Calculated properties

When Al2CrMoO6 [P-3m1] (temperature: 300, grain: 20) is calculated with Boltzmann equation in PET-OMat, on a structure that the potential relaxed and DFT didn't, the mean lattice thermal conductivity in grains of 20 nm at 300 K by the Boltzmann equation in a learned potential is 11.18 W/(m K).
When TiGe2O6 [P-31m] (temperature: 300, grain: 20) is calculated with Boltzmann equation in PET-MAD, on a structure that the potential relaxed and DFT didn't, the mean lattice thermal conductivity in grains of 20 nm at 300 K by the Boltzmann equation in a learned potential is 6.03 W/(m K).